Calculations on CNCl (No. 59) with r²SCAN yield a shear modulus of 4 GPa and a tensile modulus of 10 GPa.
Calculations on W7Ti (No. 229) with r²SCAN yield a shear modulus of 132 GPa and a tensile modulus of 345 GPa.
With r²SCAN+U, we obtain for SrCu2O3 (Cmmm) a shear modulus of 52 GPa and a tensile modulus of 134 GPa.
Calculations on Na2CoO3 (Cmc21) with r²SCAN yield a shear modulus of 23 GPa and a tensile modulus of 60 GPa.